Simulation summary

1. K2OsBr6 [C2/m]: r2SCAN+rVV10 net moment 0.00 μB/atom
2. Ac2PaN4 [Pbam]: r2SCAN net moment 0.11 μB/atom
3. Ba2CuCl6 [P2_1/c]: r2SCAN+U+rVV10 net moment 0.11 μB/atom
4. MnV5O12 [C2]: r2SCAN+U net moment 0.44 μB/atom
5. Sc2FeCo3 [P6_3/mmc]: r2SCAN net moment 0.95 μB/atom
6. U2SeS [R-3m]: r2SCAN net moment 0.00 μB/atom
7. CoRh2Ir2 [Immm]: r2SCAN net moment 0.00 μB/atom
8. CuPO4 [P21/c]: r2SCAN net moment 0.00 μB/atom
9. Rb2LaUTe4 [P2/m]: r2SCAN+rVV10 net moment 0.38 μB/atom
10. SrMnBr4 [Cccm]: r2SCAN+U+rVV10 net moment 0.00 μB/atom
11. Li2CuCoF6 [P2_1/c]: r2SCAN+U net moment 0.00 μB/atom
12. Mg14MnBi [Amm2]: r2SCAN net moment 0.00 μB/atom
13. CaY [P3m1]: r2SCAN net moment 0.00 μB/atom
14. AgCu(SO4)2 [C2/m]: r2SCAN net moment 0.00 μB/atom
15. K4Pu2Br9 [P-3c1]: r2SCAN+U net moment 0.73 μB/atom
16. ZnNi9O10 [P-1]: r2SCAN+U net moment 0.00 μB/atom